DFT results

Compound; Symmetry; Theory; Magnetic moment [μB/atom]
orthorhombic RaCeS3; Pnma, no. 62; r2SCAN+rVV10; 0.0